formula, symmetry, method, remark, calculated band gap [eV]
Zn₆Ba₅Li₅K₅Rb₂GeF₃₆, "Cm, no. 8", hybrid DFT (HSE06), -, 5.46
Y₄PoTe₅, "Fdd2, no. 43", hybrid DFT (HSE06), -, 1.08
Ir₈Sc₇K₁₅O₃₀, "C2/m, no. 12", hybrid DFT (HSE06), -, 3.48
MgAl2GeAs4, I-42m, HSE06 with spin-orbit coupling, -, 1.74
ZrSi₂N₄, "P3̄m1, no. 164", hybrid DFT (HSE06), -, 1.95
Ti4Au2SiC2, P63/mmc, DFT (PBEsol), -, 0.00
In₃Cd₂Cu₂LiSe₈, "Pmm2, no. 25", r²SCAN+rVV10, -, 0.36
Ti₃Pr₂O₉, "C2, no. 5", hybrid DFT (HSE06), 4f levels left out, 3.64
Al₃₁MnO₄₇F, "P1, no. 1", DFT (r2SCAN), -, 3.26
Ga₂₃Si₂As₁₂P₁₁, "P3m1, no. 156", hybrid DFT (HSE06), -, 0.67
YLaSrO₄, "Pnma, no. 62", hybrid DFT (HSE06), -, 4.85
AgCsTe, "P1̄, no. 2", hybrid DFT (HSE06), -, 1.99
CaBa₂O₂I₂, "I4/mmm, no. 139", DFT (r2SCAN), -, 3.68
TiNaSe₄, "P2₁/c, no. 14", DFT (r2SCAN), -, 1.12
Cs₂GeTeS₂, "C2/m, no. 12", hybrid DFT (HSE06), -, 1.69
Mo₄Zr₃Hf₃N₆S₈Br₆, "P3, no. 143", hybrid DFT (HSE06), -, 2.05